DFT results

At the HSE06 level, C on Al's site in wurtzite AlN (P63mc) (charge +2, spin 1/2, about Cs symmetry, nucleus: N with 3 Al at 1.88 to 1.90 Å, with the most spin) shows an isotropic ¹⁴N hyperfine coupling a of 24.4 MHz, an axial ¹⁴N hyperfine coupling b (A∥ = a + 2b) of 37.6 MHz, a quadrupole coupling eQVzz/h of ¹⁴N of 5.83 MHz, a field-gradient asymmetry η of 0.04, a net spin on the atom (in its Voronoi cell) of 0.831 electrons and a net s spin on the atom (in its PAW sphere) of 0.019 electrons.